Simulation summary

Task: estimate the r2SCAN result for M'-type TaLuO4 (no spin).
Answer: density ρ 9.73 g/cm³ and E_coh per atom 7.43 eV atom⁻¹
As measured, TaLuO4 (phase not stated) has a density of 9.75 g/cm³.

Task: estimate the r2SCAN result for Ge4Ir2S5 (Cmc2_1).
Answer: density ρ 6.91 g/cm³, E_hull (compound itself excluded from the hull) 35 meV atom⁻¹ and E_coh per atom 4.55 eV atom⁻¹

Task: estimate the r2SCAN result for cubic Laves phase Ir2Sr.
Answer: density ρ 13.73 g/cm³, E_coh per atom 5.67 eV atom⁻¹ and density of states at the Fermi level 0.63 per eV per atom

Q: What does r2SCAN+rVV10 give for MgCa2P2 (Pnma)?
A: The density ρ is 2.36 g/cm³, the E_hull (compound itself excluded from the hull) is 11 meV atom⁻¹ and the E_coh per atom is 3.91 eV atom⁻¹.

Q: What does r2SCAN+rVV10 give for Lu2HfSe4 (Cmmm)?
A: The density ρ is 8.43 g/cm³, the E_hull (compound itself excluded from the hull) is 89 meV atom⁻¹, the E_coh per atom is 5.61 eV atom⁻¹ and the density of states at the Fermi level is 0.42 per eV per atom.

Task: estimate the r2SCAN result for AgI (F-43m).
Answer: density ρ 5.48 g/cm³, E_hull (compound itself excluded from the hull) -81 meV atom⁻¹ and E_coh per atom 2.37 eV atom⁻¹
As measured, it has a density of 5.67 g/cm³ (sphalerite). As measured, AgI (phase not stated) has a cohesive energy of 109 kcal/mol.

Task: estimate the r2SCAN+rVV10 result for CaNaSb (Pnma).
Answer: density ρ 3.57 g/cm³ and E_coh per atom 3.01 eV atom⁻¹

Task: estimate the r2SCAN+rVV10 result for CeCl2F6 (Cm).
Answer: density ρ 3.76 g/cm³, E_hull (compound itself excluded from the hull) 105 meV atom⁻¹ and E_coh per atom 3.73 eV atom⁻¹

Q: What does r2SCAN+rVV10 give for InS (P4_122)?
A: The density ρ is 5.42 g/cm³, the E_hull (compound itself excluded from the hull) is 16 meV atom⁻¹ and the E_coh per atom is 3.55 eV atom⁻¹.
As measured, InS (Pnnm) has a density of 5.18 g/cm³.

Q: What does r2SCAN give for stannite-type CdCu2GeTe4?
A: The density ρ is 5.96 g/cm³, the E_hull (compound itself excluded from the hull) is 10 meV atom⁻¹ and the E_coh per atom is 2.96 eV atom⁻¹.
When CdCu2GeTe4 (I-42m) is measured, the density is 6.12 g/cm³ (stannite, 300 K, X-ray).

Q: What does r2SCAN give for Ag2YbSi2 (I4/mmm)?
A: The density ρ is 8.00 g/cm³, the E_hull (compound itself excluded from the hull) is -4 meV atom⁻¹, the E_coh per atom is 3.78 eV atom⁻¹ and the density of states at the Fermi level is 0.46 per eV per atom.

Task: estimate the r2SCAN result for NaHTe (P2_1/m).
Answer: density ρ 3.48 g/cm³, E_hull (compound itself excluded from the hull) 89 meV atom⁻¹ and E_coh per atom 2.38 eV atom⁻¹